crystal & case & method & remark & shortest bond from adsorbate F to surface Hf [angstrom] & shortest H-bond distance r(H···F), surface N-H donor [angstrom] & largest Cl-F bond length change upon adsorption [angstrom] \\
\hline
ClF3 adsorbed on aminated monoclinic HfO2(001), with 3.8 bridging NH2 and 3.8 bridging OH per nm² & coverage 0.95 per nm², intact & r²SCAN+rVV10 & the surface is metastable, as it has a lower form; at best metastable, as a reacted form is lower in r2SCAN+rVV10 & 2.27 & 2.17 & 0.201 \\